Computed values

| formula | symmetry | system | functional | remark | result |
|---|---|---|---|---|---|
| cubic W | Pm-3n | iridium interstitial (Ir_i) | r2SCAN | not checked against measurements | solution energy of Ir relative to bulk Ir 7.00 eV |
| c-BN | - | carbon–magnesium complex (C_N–Mg_B), charge -1, spin 1/2, about C3v symmetry, nucleus: B with 4 N at 1.56 to 1.57 Å, 2.71 Å from the atom with the most spin, mean of 3 alike | DD-PBE0 on HSE06 geometries | - | ¹¹B isotropic HFCC -0.06 MHz; dipolar hyperfine coupling T of ¹¹B (A∥ = a_iso + 2T) 1.11 MHz; e²qQ/h for ¹¹B 0.07 MHz; local spin population from Voronoi analysis -0.001 electrons |